First-principles data

PET-OMat-S (machine-learned potential) run on Bi2LiLa (P4/nmm, tetragonal) finished: heat of formation = -0.74 eV/atom
MACE-MPA-0 (machine-learned potential) run on Hg2V (I4/mmm, tetragonal) finished: heat of formation = 0.35 eV/atom
PBEsol run on AlIn2Sc (P4/mmm, tetragonal) finished: lowest optical phonon frequency at Γ (imaginary shown as negative) = 92.60 cm⁻¹, e-ph resistivity at room temperature (I ∥ ab) = 11.52 μΩ-cm, phonon-limited resistivity along the c axis at room temperature = 13.19 μΩ-cm, λ_e-ph = 0.364, electron mean free path λ (300 K) = 11.23 nm
r2SCAN run on In2SeCl4 (I4/mmm) finished: heat of formation = -0.66 eV/atom